Calculations on a Ba atom occupying a Rb lattice site (4-fold site) in Rb$_{2}$PdO$_{2}$ [#36] (1 out of 12) with DFT (r2SCAN) yield a total spin magnetic moment of the cell of 1 Bohr magnetons and a largest single-site spin moment (m$_{max}$) of 0.326 Bohr magnetons.
With PBEsol+SOC, we obtain for the neutral In vacancy (site 2 of 4) in In$_{4}$AlP$_{2}$As$_{3}$ [#1] (30-atom host supercell) (remark: doubtful: the moment doesn't fit the electron count, so bands are partly filled on this k-mesh) a total spin magnetic moment of the cell of 0.686 Bohr magnetons, a largest single-site spin moment (m$_{max}$) of 0.202 Bohr magnetons and a maximum absolute site-resolved orbital moment m$_{orb}$ of 0.002 Bohr magnetons.
Calculations on the neutral Fe vacancy in TaRuFeAl [#216] (32-atom host supercell) with DFT (r2SCAN) (remark: doubtful: the moment doesn't fit the electron count, so bands are partly filled on this k-mesh) yield a total spin magnetic moment of the cell of 1.629 Bohr magnetons and a largest single-site spin moment (m$_{max}$) of 0.937 Bohr magnetons.
Calculations on the neutral Li vacancy (site 2 of 2) in lithium metatitanate (Li$_{2}$TiO$_{3}$) [#15] (36-atom host supercell) with AM05 (remark: doubtful) yield a total spin magnetic moment of the cell of 0.246 Bohr magnetons and a largest single-site spin moment (m$_{max}$) of 0.027 Bohr magnetons.
With DFT (PBEsol), we obtain for a Na atom occupying a Si lattice site in quartz (silica) [#154] (x_Na = 11.1%) (remark: doubtful: the cells may differ in a second way, such as a distortion that only some of them made, so their differences needn't come from the stated change) a total spin magnetic moment of the cell of 1 Bohr magnetons and a largest single-site spin moment (m$_{max}$) of 0.379 Bohr magnetons.
With BLYP+D3, we obtain for the neutral Ge vacancy in Rb$_{2}$GeCl$_{4}$Br$_{2}$ [#139] (36-atom host supercell) a total spin magnetic moment of the cell of 4 Bohr magnetons and a largest single-site spin moment (m$_{max}$) of 0.872 Bohr magnetons.
With AM05, we obtain for a Co atom occupying a vanadium lattice site in tetragonal zircon bismuth vanadate (1 out of 6) (remark: doubtful: the moment doesn't fit the electron count, so bands are partly filled on this k-mesh) a total spin magnetic moment of the cell of 3.334 Bohr magnetons and a largest single-site spin moment (m$_{max}$) of 1.981 Bohr magnetons.
Calculations on an In atom occupying a Se lattice site in selenium dioxide (SeO$_{2}$) [#19] (1 out of 8) with rVV10 yield a total spin magnetic moment of the cell of 0.998 Bohr magnetons and a largest single-site spin moment (m$_{max}$) of 0.187 Bohr magnetons.
With DFT (PBEsol), we obtain for a Mo atom occupying a Mg lattice site in post-perovskite magnesium metagermanate [#63] (1 out of 6) (remark: doubtful: the moment doesn't fit the electron count, so bands are partly filled on this k-mesh) a total spin magnetic moment of the cell of 2.375 Bohr magnetons and a largest single-site spin moment (m$_{max}$) of 1.461 Bohr magnetons.
With DFT (r2SCAN), we obtain for a W atom occupying a Zn lattice site in ilmenite zinc metastannate (1 out of 8) a total spin magnetic moment of the cell of 2 Bohr magnetons.
With DFT (r2SCAN), we obtain for a Sn atom occupying a Sb lattice site (site 1 of 3) in In$_{3}$Al$_{2}$As$_{2}$Sb$_{3}$ [#160] (x_Sn = 16.7%) (remark: doubtful) a total spin magnetic moment of the cell of 0.276 Bohr magnetons and a largest single-site spin moment (m$_{max}$) of 0.091 Bohr magnetons.
With AM05, we obtain for neutral Ag on the Te site in Rb$_{2}$Ag$_{2}$SeTe [#187] (24-atom host supercell) (remark: doubtful) a total spin magnetic moment of the cell of 0.331 Bohr magnetons and a largest single-site spin moment (m$_{max}$) of 0.064 Bohr magnetons.